crystal	symmetry	functional	result
Zn2SeCl2	I-4m2, no. 119	r2SCAN+D4	electron DOS mass 0.29 m_0; closest approach in energy of the next band to the lowest conduction band in the vicinity of the CBM 1.85 eV; electron effective mass in the lightest direction 0.28 m_0; effective electron mass m_n* in the direction of largest mass 0.33 m_0; splitting between the lowest and next conduction bands at the conduction band minimum 1.99 eV; hole DOS mass 5.75 m_0
ordered Sn0.5Ge0.5O2	I-4, no. 82	HSE06	magnetic moment 0.0 Bohr magnetons per atom
Rh4PbBi	F-43m, no. 216	r2SCAN	volume 18 Å³/atom
Na3NbS4	I-43m, no. 217	r2SCAN+D3	D_calc 2.74 g cm⁻³; decomposition energy ΔE_d (compound minus competing phases) 30 meV/atom
Ba3TiO5	I4/mcm	r2SCAN+rVV10	D_calc 5.74 g cm⁻³; decomposition energy ΔE_d (compound minus competing phases) -15 meV/atom; cohesive energy E_c 6.11 eV per atom
CsScW2O8	P-3m1, no. 164	r2SCAN+rVV10	volume 19 Å³/atom
Sr2TaSbO6	P2_1/c, no. 14	r2SCAN	ε_elec from r2SCAN 5.58
PdSe2Br6	C2/m, no. 12	r2SCAN	principal component of the electric field gradient at the bromine nucleus 76.00 10²¹ V/m²; Br quadrupolar asymmetry parameter η_Q 0.12; pure quadrupole resonance frequency of Br-79 284.3 MHz; C_Q(⁷⁹Br) 567.3 MHz